Na₃Ba(O₂)₄ (space group I4/mmm, tetragonal) by r2SCAN -> resistivity times mean free path along worst axis 84.2 ×10⁻¹⁶ Ω m², spin polarisation of current -100 %
La₂Pd₂Sn (space group P4/mbm, tetragonal) by r2SCAN -> resistivity times mean free path along worst axis 22.8 ×10⁻¹⁶ Ω m²